Calculated properties

According to r2SCAN+rVV10, LaCrTe3 (Pnma, No. 62) has a Bader volume averaged over La sites of 22.8 Å^3, a Bader volume averaged over Cr sites of 12.4 Å^3 and a Bader volume averaged over Te sites of 34.8 Å^3.

According to DFT (r2SCAN), Hf2Zr8MnSb5 (I422, No. 97) has a Bader volume averaged over Hf sites of 18.0 Å^3, a Bader volume averaged over Zr sites of 17.8 Å^3, a Bader volume averaged over Mn sites of 20.1 Å^3 and a Bader volume averaged over Sb sites of 29.8 Å^3.

According to DFT (r2SCAN), Na2ZnGe2S6 (Cc, No. 9) has a Bader volume averaged over Na sites of 10.6 Å^3, a Bader volume averaged over Zn sites of 13.1 Å^3, a Bader volume averaged over Ge sites of 12.6 Å^3 and a Bader volume averaged over S sites of 32.8 Å^3.

At the DFT (r2SCAN) level, CaLaAg4 (Imm2) shows a Bader volume averaged over Ca sites of 15.2 Å^3, a Bader volume averaged over La sites of 24.2 Å^3 and a Bader volume averaged over Ag sites of 25.8 Å^3.

According to DFT (r2SCAN), Ce5Si3 (P63/mcm, No. 193) has a Bader volume averaged over Ce sites of 24.8 Å^3 and a Bader volume averaged over Si sites of 31.6 Å^3.

According to DFT (r2SCAN), LiBa2Ag4Al5 (Amm2) has a Bader volume averaged over Li sites of 3.6 Å^3, a Bader volume averaged over Ba sites of 28.8 Å^3, a Bader volume averaged over Ag sites of 29.0 Å^3 and a Bader volume averaged over Al sites of 17.7 Å^3.

According to DFT (r2SCAN), Na3PdRh3O8 (R-3m, No. 166) has a Bader volume averaged over Na sites of 7.8 Å^3, a Bader volume averaged over Pd sites of 11.4 Å^3, a Bader volume averaged over Rh sites of 12.4 Å^3 and a Bader volume averaged over O sites of 12.4 Å^3.

According to r2SCAN+rVV10, CdAl4S7 (Pmn21, No. 31) has a Bader volume averaged over Cd sites of 24.1 Å^3, a Bader volume averaged over Al sites of 5.2 Å^3 and a Bader volume averaged over S sites of 34.2 Å^3.